First-principles data

Formula	Method	Remark	Energy barrier measured from the isolated adsorbed reactants [eV]
reaction ScCp2* + AlH(CH3)2Cl* → ScHCp2* + Al(CH3)2Cl* on Al/Sc-terminated Al3Sc(111)	RPBE//rev-vdW-DF2	the saddle is only one stage's, and another may be higher; DFT didn't follow the whole path	0.88
the reaction Ru(Cp)* + O* → Ru(cyclo[CCHCHCHCH])* + OH* on Ru(10-15)	RPBE//rev-vdW-DF2	the barrier may be far too high, as the path may not begin at the reactant's lowest pose	1.57
step AlF(ad) + H(ad) → HF(ad) + Al(ad) on the Mo (111) facet	rev-vdW-DF2	this method missed its lab check	2.05
IrCl(CO)3* + B* → Ir(CO)3* + BCl* on Ir(111)	RPBE//rev-vdW-DF2	-	0.55
step MoO2Br2* + Si* → MoO2Br* + SiBr* on Mo3Si(110) with Si termination	optB88-vdW//rev-vdW-DF2	the same calculation in rev-vdW-DF2 missed its lab check; the saddle has no imaginary mode on a rigid slab; the barrier may be too low, as DFT didn't follow the whole path	1.01
the reaction Al(CH3)3* + CuCl* → Al(CH3)3Cl* + Cu* on Al-terminated θ-CuAl2(001)	r2SCAN+rVV10//rev-vdW-DF2	the same calculation in rev-vdW-DF2 missed its lab check	0.40
H2O_ads + O_ads → 2 OH_ads on the (211) surface of rhodium	RPBE//rev-vdW-DF2	the barrier may be too low, as DFT didn't follow the whole path; a lower minimum lies just before the saddle	0.27
loss of one Cl from adsorbed cyclopentadienyltitanium trichloride to AlH2* producing CpTiCl2* and AlH2Cl* on Al-terminated γ-TiAl(110)	RPBE//rev-vdW-DF2	may include the slab's own magnetism	0.52
reaction Ti(CH3)2Cp2* + H* → Ti(CH3)2(Cp)* + CpH* on Si-terminated C54-TiSi2(111)	r2SCAN+rVV10//rev-vdW-DF2	the same calculation in rev-vdW-DF2 missed its lab check; only an estimate, as no saddle converged	2.16
the reaction TiI4* + SiH3* → TiI3* + SiH3I* on Si/Ti-terminated Ti5Si3(0001)	RPBE//rev-vdW-DF2	its magnetic state may differ from rev-vdW-DF2's; the program warned about an electronic state	0.90
*Al(CH3)3 + *TiBr4 → *Al(CH3)3Br + *TiBr3 on Al-terminated Al3Ti(110)	rev-vdW-DF2	this method missed its lab check; the program warned about an electronic state	1.16
the reaction NiHCl* + H* → NiCl* + H2* on Al/Ni-terminated NiAl(110)	rev-vdW-DF2	this method missed its lab check	1.12
reaction MoO(OH)* + H* → MoO* + H2O* on Mo/Si-terminated tetragonal MoSi2(110)	optB88-vdW//rev-vdW-DF2	the same calculation in rev-vdW-DF2 missed its lab check; the saddle is only one stage's, and another may be higher; DFT didn't follow the whole path	1.94
surface reaction MoNCl4(ads) + H(ads) → MoNCl3(ads) + HCl(ads) on Mo/N-terminated β-Mo2N(001)	rev-vdW-DF2	this method missed its lab check; the saddle is only one stage's, and another may be higher; DFT didn't follow the whole path; the saddle is mainly another motion than the bond's breaking	2.48
CH3C* + O* → CH2C* + OH* on Ni(111)	optB88-vdW//rev-vdW-DF2	the same calculation in rev-vdW-DF2 missed its lab check	1.36
CH3CC* + O* → CH2CC* + OH* on Cu(111)	rev-vdW-DF2	this method missed its lab check	0.53